Formula, Case, Method, Remark, "Kinetic isotope effect on the reverse rate constant, k_H/k_D, at 125 °C", "Kinetic isotope effect on the reverse rate constant, k_H/k_D, at 400 °C"
a Si dangling bond (backed by two Ge and one Si) near the interface of HfO2/SiO2 on Si0.75Ge0.25(001) strained to Si, "0.6 Å into the Si0.75Ge0.25 from interface 4, the lower (001) face of Si0.75Ge0.25 against SiO2, total charge 0, reaction: Si-H → bare Si + H on a nearby anion", r2SCAN + harmonic transition-state theory, one path at one site in one model; the products have a lower arrangement; only H's modes are counted; no tunnelling; the same calculation in HSE06 missed its lab check, 1.4, 1.4